First-principles data

PET-MAD-S 1.6 (machine-learned potential) predicts that Hf2CSe MAX phase has a formation energy of -1.33 eV/atom.
GFN1-xTB (tight binding) gives the Ni-Ru compound NiRu7 in No. 225 a shear modulus (Hill average) of 120.4 GPa, a Young's modulus (Hill average) of 298.4 GPa, an elastic constant C11 of 312.5 GPa, an elastic constant C12 of 129.4 GPa, an elastic constant C44 of 144.7 GPa and a Poisson's ratio (Hill average) of 0.239.